With r2SCAN molecular dynamics, we obtain for the As primary knock-on atom (PKA) in InGaAs₂ (zinc blende with CuAu ordering, recoil atom bonded to 2 Ga and 2 In, 144-atom cell, T = 0 K, recoil along [-1 0.25 0.08], 41° away from the closest nearest-neighbour bond direction, passing 1.6 Å from the Ga atom 1.9 Å ahead) a peak kinetic energy of the most energetic secondary recoil for a primary recoil of 6.91 eV of 1.5 eV, a peak kinetic energy of the most energetic secondary recoil for a primary recoil of 8.29 eV of 1.7 eV, a peak kinetic energy of the most energetic secondary recoil for a primary recoil of 9.95 eV of 1.9 eV, a peak kinetic energy of the most energetic secondary recoil for a primary recoil of 11.9 eV of 2.1 eV, a peak kinetic energy of the most energetic secondary recoil for a primary recoil of 14.3 eV of 2.3 eV and a peak kinetic energy of the most energetic secondary recoil for a primary recoil of 15.7 eV of 2.4 eV.
With r2SCAN molecular dynamics, we obtain for the Te primary knock-on atom (PKA) in antimony telluride (tetradymite structure, PKA bonded to 3 Sb, 140-atom supercell at 0 K, r2SCAN+rVV10 lattice, recoil about 3° off a bond axis, pointing away from that neighbour, 86° from the nearest bond direction, 122° from the c axis, impact parameter 1.2 Å with the Te atom 3.7 Å ahead) a peak kinetic energy of the most energetic secondary recoil for a primary recoil of 6.91 eV of 1.8 eV, a peak kinetic energy of the most energetic secondary recoil for a primary recoil of 8.29 eV of 2.4 eV, a peak kinetic energy of the most energetic secondary recoil for a primary recoil of 9.95 eV of 3.2 eV, a peak kinetic energy of the most energetic secondary recoil for a primary recoil of 10.9 eV of 3.6 eV and a peak kinetic energy of the most energetic secondary recoil for a primary recoil of 11.9 eV of 4.1 eV.